Computed values

rev-vdW-DF2 predicts that Mo(cyclo[C(CHCH3)CHCHCHCHCH])(PhEt) adsorbed on Mo(110) (PhEt: ethylbenzene) (remark: this method missed its lab check) has a formation energy (reference species: Mo(s), CH4(g), H2(g)) of 11.32 eV. optB88-vdW//rev-vdW-DF2 predicts that Ru(0001) with adsorbed CCOH (remark: the same calculation in rev-vdW-DF2 missed its lab check) has a formation energy relative to CH4(g), H2O(g) and H2(g) of 2.58 eV. HSE06 (relaxed in HSE06) predicts that a peroxide defect formed by hole self-trapping (charge state +2) in a-InGaZnO4 (cooling rate 3 K/ps) (on atoms within a few Å of an O site at the top of the valence band, originally bonded to Zn at 1.89 Å, Zn at 1.94 Å, Zn at 1.99 Å, Zn at 2.10 Å, Fermi level at the conduction band minimum, against the perfect film) (remark: a learned potential made the glass; not checked against measurements, and a related check on crystals missed; one site in one model) has a ΔEf (charge +2) of 2.96 eV.